At the DFT-r2SCAN level, ScTi4C5 in I4/m shows a bulk modulus B of 238 GPa. At the DFT-r2SCAN level, Bi16O25 in P1 shows a bulk modulus B of 45 GPa. According to DFT-r2SCAN, InAu2Sc in Cmcm has a bulk modulus B of 101 GPa. According to DFT-r2SCAN, Sc10RbO3 in R3m has a bulk modulus B of 73 GPa. According to DFT-r2SCAN, C14 Laves phase Ni3Mo2Si has a bulk modulus B of 263 GPa. At the r²SCAN+rVV10 level, Hf3TeSe5 in P31m shows a bulk modulus B of 32 GPa. According to r²SCAN+U+rVV10, MnBi10Te7 in P-3m1 has a bulk modulus B of 37 GPa. At the DFT-r2SCAN level, Al2Ga2Cu3 in P4/mmm shows a bulk modulus B of 113 GPa. According to r²SCAN+rVV10, Rb3As2Cl9 in P-3m1 has a bulk modulus B of 19 GPa. At the r²SCAN+rVV10 level, Ga2PtRb in R-3m shows a bulk modulus B of 26 GPa. At the DFT-r2SCAN level, Lu2O2Te in Amm2 shows a bulk modulus B of 93 GPa. At the r²SCAN+rVV10 level, chalcopyrite cadmium tin phosphide in I-42d shows a bulk modulus B of 68 GPa.